Simulation summary

Crystal, Space group, System, Functional, Formation energy E_f [eV]
calcium platinum aluminum germanide (Ca2Pt3AlGe4), "P-4m2, #115", "neutral antisite platinum on the germanium sublattice (PtGe) (site 3 of 3), 30-atom supercell, referenced to the pure elements", r2SCAN, 0.10